First-principles data

[ωB97M-V//ωB97X-D3(BJ)] gaseous CrCp(NH2), name: amido(cyclopentadienyl)chromium: Cr 3d contribution to the orbital from which the electron is removed in vertical ionisation = 55 %, C 2p contribution to the orbital from which the electron is removed in vertical ionisation = 41 %, root-mean-square radius of the orbital emptied on vertical ionisation = 1.6 angstrom